A neutral vacant Si site (site 4 of 6) in Si$_{2}$CGe (space group P3m1, No. 156) (36-atom cell, from the pure elements) was studied in PBEsol (remark: doubtful), where its ΔE$_{f}$ equals -1.29 eV.
Within r²SCAN, neutral interstitial H in Si$_{3}$Ge$_{3}$N$_{8}$ (space group R3, No. 146) (28-atom cell, from the pure elements) (remark: doubtful: it includes the strain energy of another functional's geometry) is found to have a ΔE$_{f}$ of 3.02 eV.
Within PBE, a neutral vacant Ga site in CuAu-ordered InGaSb$_{2}$ (32-atom cell, from the pure elements) is found to have a ΔE$_{f}$ of 2.17 eV.
Within PBE, a neutral vacant Mo site (site 1 of 2) in WMoN$_{2}$ (space group Pmm2, No. 25) (32-atom cell, from the pure elements) (remark: doubtful: it includes the strain energy of another functional's geometry) is found to have a ΔE$_{f}$ of -1.13 eV.
Within LAK, a neutral Sr vacancy (next to 12 Sr) in BaSr4 (space group R-3m) (35-atom cell, Sr-rich) (remark: doubtful: it includes the strain energy of another functional's geometry) is found to have a ΔE$_{f}$ of 1.13 eV.
A neutral Te self-interstitial in W$_{2}$S$_{3}$Te (space group P3m1, No. 156) (24-atom cell, from the pure elements) was studied in PET-OMat-S (machine-learned potential) (remark: doubtful: it includes the strain energy of another functional's geometry), where its ΔE$_{f}$ equals 5.88 eV.
Within PBE+D3, a neutral Se-on-Mg antisite in MgCdSe$_{2}$ (space group R3m, No. 160) (28-atom cell, from the pure elements) (remark: doubtful: it includes the strain energy of another functional's geometry) is found to have a ΔE$_{f}$ of 4.01 eV.
Within PET-OMAD-S (machine-learned potential), a neutral Si-on-C antisite in TaSiCSn (space group Pmm2, No. 25) (32-atom cell, from the pure elements) is found to have a ΔE$_{f}$ of -4.09 eV.
A neutral vacant Ti site (site 1 of 2) in Ti$_{5}$SiN$_{8}$ (space group I-4, No. 82) (28-atom cell, from the pure elements) was studied in PBE, where its ΔE$_{f}$ equals 10.39 eV.
Within LDA, a neutral Si-on-Ge antisite (next to 1 Ir, 5 Ni and 2 Si) in IrNi$_{7}$Ge$_{2}$Si$_{6}$ (space group Pm, No. 6) (32-atom cell, from the pure elements) (remark: doubtful: it includes the strain energy of another functional's geometry) is found to have a ΔE$_{f}$ of -0.48 eV.
Within r²SCAN, a neutral H interstitial in Ir3SnO8 (space group P2/m) (24-atom cell, from the pure elements) (remark: doubtful: it includes the strain energy of another functional's geometry) is found to have a ΔE$_{f}$ of -0.03 eV.
Within PET-OMat-S (machine-learned potential), a neutral P vacancy (site 3 of 3) in In6P5As (space group C222) (24-atom cell, from the pure elements) is found to have a ΔE$_{f}$ of 2.13 eV.
Within PET-MAD-S 1.6 (machine-learned potential), neutral sulfur on the tellurium site (STe) (site 2 of 2) in SSeTe₂Zn₄ (space group P3m1, no. 156) (32-atom host supercell, chemical potentials taken from the elemental phases) is found to have a ΔE$_{f}$ of -0.80 eV.
Within MACE-MPA-0 (machine-learned potential), a neutral vacant Si site in SnSiGe$_{2}$ (space group P-4m2, No. 115) (32-atom cell, from the pure elements) is found to have a ΔE$_{f}$ of 1.17 eV.
A neutral vacant Ga site in LuGa$_{3}$ (space group Pm-3m, No. 221) (32-atom cell, Ga-rich) was studied in MACE-MPA-0 (machine-learned potential), where its ΔE$_{f}$ equals 1.05 eV.
Neutral interstitial N in TiWAl$_{6}$ (space group C2/m, No. 12) (24-atom cell, from the pure elements) was studied in PET-OMat-S (machine-learned potential), where its ΔE$_{f}$ equals -0.11 eV.
A neutral vacant Se site (site 2 of 3) in TaMoSSe$_{3}$ (space group P3m1, No. 156) (24-atom cell, from the pure elements) was studied in MACE-MPA-0 (machine-learned potential) (remark: doubtful: it includes the strain energy of another functional's geometry), where its ΔE$_{f}$ equals 2.10 eV.
A neutral vacant Cd site (site 2 of 2) in Cd$_{6}$ZnS$_{7}$ (space group R3, No. 146) (28-atom cell, from the pure elements) was studied in PBEsol, where its ΔE$_{f}$ equals 4.01 eV.
A neutral Ge-on-Pd antisite in PdGa2Al2Ge (space group R3m) (24-atom cell, from the pure elements) was studied in PBEsol, where its ΔE$_{f}$ equals 2.30 eV.
Within PBE+D3(BJ), a neutral vacant Se site (site 2 of 6) in Hf$_{4}$SSe$_{6}$Te (space group Pm, No. 6) (24-atom cell, from the pure elements) is found to have a ΔE$_{f}$ of 3.87 eV.
A neutral vacant C site in zirconium carbosulfide MAX phase (space group P6$_{3}$/mmc, No. 194) (32-atom cell, from the pure elements) was studied in PET-OMAD-S (machine-learned potential), where its ΔE$_{f}$ equals 2.54 eV.
Within MACE-MPA-0 (machine-learned potential), a neutral vacant P site (site 2 of 2) in In$_{4}$P$_{3}$As (space group I-42m, No. 121) (32-atom cell, from the pure elements) is found to have a ΔE$_{f}$ of 1.93 eV.
A neutral Cl vacancy in K2PdCl4 (space group P4/mmm) (28-atom cell, from the pure elements) was studied in PBEsol, where its ΔE$_{f}$ equals 2.51 eV.
Within PBEsol, a neutral Y-on-Sc antisite (site 2 of 2) in YSc$_{2}$In$_{2}$N$_{5}$ (space group R3m, No. 160) (30-atom cell, from the pure elements) is found to have a ΔE$_{f}$ of 0.53 eV.
Within PBE+D3(BJ), a neutral Hf vacancy (next to 6 Te) in Hf2SeTe3 (space group P3m1) (24-atom cell, from the pure elements) is found to have a ΔE$_{f}$ of 3.55 eV.
Within PBE, a neutral vacant Ba site in Ba$_{2}$FeNbO$_{6}$ (barium iron niobate) (space group Amm2, No. 38) (30-atom cell, from the pure elements) (remark: not the ground state; doubtful) is found to have a ΔE$_{f}$ of 5.75 eV.
A neutral vacant P site (next to 3 Al and 1 Ga) in InGaAlP$_{3}$ (space group P3m1, No. 156) (36-atom cell, from the pure elements) was studied in WC (remark: doubtful: it includes the strain energy of another functional's geometry), where its ΔE$_{f}$ equals 4.12 eV.
Within PBE+rVV10L, a neutral Ge-on-Si antisite (site 4 of 4) in Ge$_{3}$Si$_{7}$ (space group Imm2, No. 44) (30-atom cell, Si-rich) (remark: doubtful: it includes the strain energy of another functional's geometry) is found to have a ΔE$_{f}$ of -0.05 eV.
A neutral Be vacancy (12-fold site) in Be12Ti (space group C2/m) (26-atom cell, Ti-rich) was studied in r2SCAN+rVV10 (remark: doubtful: it includes the strain energy of another functional's geometry), where its ΔE$_{f}$ equals 1.62 eV.
Within PET-OMat-S (machine-learned potential), a neutral As-on-Ga antisite in zinc-blende GaAs (space group F-43m) (32-atom cell, Ga-rich) is found to have a ΔE$_{f}$ of 2.54 eV.
A neutral Si-on-Ge antisite in Mg$_{2}$GeSiN$_{4}$ (space group Pc, No. 7) (32-atom cell, from the pure elements) was studied in PBE (remark: doubtful: it includes the strain energy of another functional's geometry), where its ΔE$_{f}$ equals -2.87 eV.
Within PBE, a neutral C vacancy (3-fold site) in NbSiC2 (space group R3m) (28-atom cell, from the pure elements) is found to have a ΔE$_{f}$ of 1.43 eV.